dissociation of AlHFCl into AlHF and Cl in the gas phase; CCSD(T)//ωB97X-D3(BJ) (remark: not checked against measurements); bond cleavage energy at 0 K: 5.10 eV
gas-phase dissociation [AlMe2Cl]2 → AlMe2Cl + AlMe2Cl; r2SCAN-D4//ωB97X-D3(BJ) (remark: not checked against measurements); bond cleavage energy at 0 K: 1.33 eV